First-principles data

At the r²SCAN level, ScBiF6 (R-3, no. 148) (remark: doubtful; without LO-TO splitting) shows a highest optical phonon frequency at Γ of 598 cm-1.